Simulation summary

AlAg (No. 156) / MACE-MPA-0 (machine-learned potential) / energy of formation 0.0 eV/atom
ordered Si0.5Ge0.5 (No. 187) / HSE06 / calculated smallest direct gap 1.143 eV
ordered Zr0.5Hf0.5Si (No. 6) / PBEsol / density 7.961 g/cm³ / mean distance to the nearest neighbour 2.579 Å / lattice constant a 5.239 Å / lattice constant b 3.769 Å / lattice constant c 13.77 Å / β of the conventional cell 90.09 °
α-GeSe (Pnma) / PET-OMat-S (machine-learned potential) (remark: doubtful: it includes the strain energy of another functional's geometry) / energy of formation -0.2 eV/atom; vs measured: formation enthalpy -50.3 kJ/mol, or -0.26066 eV/atom (298.15 K)
ordered FeGe0.5Si0.5 (No. 187) / r²SCAN / density of states within about 0.4 eV of the Fermi level 0.603 states/eV per atom / spin polarisation near the Fermi level -10.59 % / largest spin moment on one atom 1.883 μB
PdFe6Mn (No. 123) / MACE-MPA-0 (machine-learned potential) (remark: without LO-TO splitting) / top optical phonon 259 cm-1
AlB2-type hafnium diboride, under uniaxial strain of -3% in the [0001] direction / PBE (remark: without LO-TO splitting) / top optical phonon 770 cm-1
Cu3Se2Te (P3m1), +3% biaxial strain in the (0001) plane / PET-OMat-S (machine-learned potential) / volume 22 Å³/atom
Al6Cu5Ag (No. 47) / r²SCAN / energy of formation -0.1 eV/atom
ordered Al2Hf0.5Ti0.5O5 (No. 38), -1.2% equibiaxial strain in (001) / LAK / mean electron mass 4.51 m_e
ordered AlP0.6As0.4 (No. 160) / r²SCAN / mean electron mass 0.33 m_e
lanthanum yttriate (No. 156), -3.6% biaxial strain parallel to (0001), zero out-of-plane strain / PBEsol / energy relative to the unstrained cell 48.81 meV/atom / mean in-plane stress, positive in tension -15.84 GPa
titanium(III) nitride (No. 194) / r²SCAN / density of states within about 0.2 eV of the Fermi level 0.495 states/eV per atom
WHfTe4 (P-6m2), at 4 GPa / rev-vdW-DF2 / volume 25 Å³/atom
ordered Mg0.5Zn0.5Se0.5Te0.5 (No. 160) / PBEsol / bulk modulus 49 GPa
Al (Fm-3m) / PBEsol / elastic constant C44 38.78 GPa; vs measured: C44 28 GPa (fcc)